Computed values

* NaMnP in P4/nmm, No. 129: r2SCAN+rVV10 mass density 3.27 g/cm3, E_hull (compound itself excluded from the hull) -145 meV atom⁻¹, E_coh 3.41 eV per atom; vs measured: density = 3.13 g/cm³ (Cu2Sb type, measured density)
* AgCaYTe3 in R3m, No. 160: r2SCAN mass density 5.33 g/cm3, E_hull (compound itself excluded from the hull) 27 meV atom⁻¹, E_coh 3.99 eV per atom
* Mn2SnOF4 in Imm2: r2SCAN largest atom-resolved magnetic moment 4.21 μ_B, μ_0M_s 0.00 T, E(lowest non-FM order) − E(FM) -15 meV per magnetic atom
* Re4OsPd3 in P-6m2, No. 187: r2SCAN net magnetic moment μ 0.00 μ_B/atom